DFT results

FeTi3V2(PO4)6 (R3, no. 146) by r2SCAN+U → d ln M/d ln V 0.06, bulk modulus 132 GPa
Lu2FeC4 (Ibam, no. 72) by DFT (r2SCAN) → d ln M/d ln V 2.51, bulk modulus 160 GPa
Y3Sc2Sn3 (P6_3/mcm, no. 193) by DFT (r2SCAN) → d ln M/d ln V 3.24, bulk modulus 69.7 GPa
YZr2Fe9 (R-3m, no. 166) by DFT (r2SCAN) → d ln M/d ln V 0.84, bulk modulus 138 GPa
BiFeSe (Pbca, no. 61) by DFT (r2SCAN) → d ln M/d ln V 0.72, bulk modulus 58.7 GPa
Ba3GaO5 (I4/mcm, no. 140) by DFT (r2SCAN) → d ln M/d ln V 0.28, bulk modulus 75.7 GPa
Co5Ni4Pt4 (I4/m, no. 87) by DFT (r2SCAN) → d ln M/d ln V 0.45, bulk modulus 226 GPa
kagome Fe3Sn2 (R-3m) by DFT (r2SCAN) → d ln M/d ln V 0.92, bulk modulus 83.5 GPa
Ti4MoCo (Cmmm, no. 65) by DFT (r2SCAN) → d ln M/d ln V 1.63, bulk modulus 131 GPa
La9In2Ga (P4/mmm, no. 123) by DFT (r2SCAN) → d ln M/d ln V 10.4, bulk modulus 37.8 GPa
TiAuIn2 (P4/mmm, no. 123) by DFT (r2SCAN) → d ln M/d ln V 6.79, bulk modulus 95.6 GPa
Zr2PdCu (Amm2, no. 38) by DFT (r2SCAN) → d ln M/d ln V 1.31, bulk modulus 134 GPa